{"compound": "the reaction WO2Cl2* + AlH2* → AlH2Cl* + WO2Cl* on W(110)", "method": "optB88-vdW//rev-vdW-DF2", "remark": "the same calculation in rev-vdW-DF2 missed its lab check; a pose with a barely broken bond is lower; an earlier saddle may be higher", "barrier height from the separately adsorbed reactants [eV]": 0.16}
{"compound": "amorphous indium gallium oxide with an atomic In:Ga ratio of 2:1", "system": "Ga atom (bonded to 5 O at 1.88 to 1.95 Å), non-defective cell, melt-quench realization 7", "method": "r2SCAN", "remark": "such values missed their lab check; a learned potential made the glass", "⁷¹Ga quadrupole coupling C_Q (eQV_zz/h) [MHz]": 20.5, "asymmetry parameter η of the electric field gradient tensor": 0.12}
{"compound": "otherwise clean Ge(001)-(2×1) surface", "system": "reaction Cl* + H* → HCl(g) (recombinative desorption) at facing atoms of two dimer rows (Ge-Cl and Sn-H), surface supercell of 2.56 nm²", "method": "HSE06-D3(BJ)//r2SCAN+rVV10", "remark": "not checked against measurements", "reaction energy to the separated products [eV]": 1.18, "reaction energy to the adsorbed products, before desorption [eV]": 0.80, "E_des (product) [eV]": 0.38}
{"compound": "isolated Pd adatom at the B-type step (triangular microfacet) on Ti(0001)", "method": "transition-state theory on PBEsol", "remark": "the same calculation in r2SCAN+rVV10 missed its lab check on barriers", "terrace site-to-site jump frequency per path at 25 °C [s⁻¹]": 2.6e+09, "terrace site-to-site jump frequency per path at 100 °C [s⁻¹]": 1e+10, "terrace site-to-site jump frequency per path at 250 °C [s⁻¹]": 4.7e+10}
{"compound": "amorphous indium zinc oxide with an atomic In:Zn ratio of 1:5", "system": "Zn atom (bonded to 4 O at 1.94 to 2.08 Å), non-defective cell, melt-quench realization 5", "method": "r2SCAN", "remark": "such values missed their lab check; a learned potential made the glass; the sign means little, as η is near 1", "electric quadrupole interaction constant C_Q(⁶⁷Zn) [MHz]": 15.6, "asymmetry parameter η of the electric field gradient tensor": 0.97}
{"compound": "ZrC", "space_group": "Fm-3m", "system": "Fe migration by the vacancy mechanism, on Zr's site, paired with a vacancy of Zr, rich limits set by the pure elements or spontaneous vacancies, ignoring other compounds", "method": "RPBE on r2SCAN geometries", "remark": "the same calculation in r2SCAN missed its lab check; a lower path may be missing; diffusion in real samples may be far faster", "Zr-rich activation energy for diffusion via equilibrium vacancies [eV]": 8.58, "C-rich activation energy for diffusion via equilibrium vacancies [eV]": 7.71}
{"compound": "Sr-Ta co-doped Pbcn Hf0.5Zr0.5O2 (3.12 cat.% Sr, 6.25 cat.% Ta)", "system": "zero stress, one Zr15Hf14Ta2SrO64 special quasirandom structure (SQS)", "method": "HSE06 on r2SCAN+rVV10 geometries", "remark": "not checked against measurements", "highest occupied energy level vs. that of the polar Pca2_1 polymorph, aligned on the anions [eV]": -0.27, "conduction-band-minimum shift from the polar Pca21 phase's value, anion-aligned [eV]": 0.26}
{"compound": "intermediate in the aqueous cleavage of the Al-N bond of AlCl2(H2O)-NHAl(OH)2(H2O) (a cluster model of AlN) by H2O2 (keeping its O-O bond)", "system": "3 further explicit waters, etchant at 1 mol/L, a path on which the metal first binds the new group; at this point: with the bond whole and a new group other than water on the metal", "method": "ωB97M-V/SMD//B3LYP-D4", "Wiberg bond order between the central Al and the leaving N": 0.42, "net atomic charge of the aluminum centre from intrinsic atomic orbitals [e]": 1.20, "IAO-derived partial atomic charge on the N being displaced [e]": -1.02}